First-principles data

DFT-PBEsol predicts that sodium lithium chloride (Na₃LiCl₄) in Pm3̄m, #221 (remark: doubtful: the cell and its end members may not have kept one structure) has an energy relative to the composition-weighted average of NaCl and LiCl in their Fm3̄m forms of 24.63 meV atom⁻¹.